crystal & system & theory & remark & In 1s BE shift (initial state only) vs. mean In BE of the defect-free film [eV] & initial-state In 1s core-level shift (CLS) from the same atom's binding energy in the pristine structure [eV] \\
\hline
amorphous InGaZnO4 (cooled at 270 K/ps) & In atom (neighbours O at 2.16, 2.17, 2.19 and 2.28 Å; H at 1.76 Å; nearest metal Zn at 3.07 Å; 1.76 Å from the defect) at interstitial H (charge -1; as H on metal; nearest metals In at 1.8 Å, Zn at 2.1 Å, In at 2.8 Å, Ga at 3.1 Å and Zn at 3.3 Å) & DFT-r2SCAN & not checked against measurements; a learned potential made the glass; usually not the lowest form at this charge; includes a lasting rearrangement of the glass; without the cell's charged background, about 0.2 eV higher per unit of positive charge; with the core hole its sign may differ & 0.24 & -0.01 \\